Computed values

According to r²SCAN-D4//ωB97X-D3(BJ), gaseous Mn(OH)(hfac)⁻ (quintet, anion of: (hexafluoroacetylacetonato)(hydroxo)manganese) has an electronic energy of the septet relative to the quintet of 0.24 eV.

According to r²SCAN+rVV10, a shorted capacitor of polar (Pca21) Hf0.5Zr0.5O2 (001) between W(110) electrodes (8 cation planes thick, ordered alloy, bcc W strained to fit the film, single domain, polarization counted from cubic fluorite, with Ge in place of all the outermost cations at its top interface, polarized away from the top interface, planes counted from the interface that the polarization points away from) (remark: not checked against measurements; an interface reacted) has a density of states at the Fermi level in cation plane 1 of 0.053 per eV per cation, a density of states at the Fermi level in cation plane 2 of 0.0040 per eV per cation, a density of states at the Fermi level in cation plane 3 of 0.00053 per eV per cation, a density of states at the Fermi level in cation plane 4 of 3.6e-05 per eV per cation, a density of states at the Fermi level in cation plane 5 of 5e-05 per eV per cation and a density of states at the Fermi level in cation plane 6 of 0.00062 per eV per cation.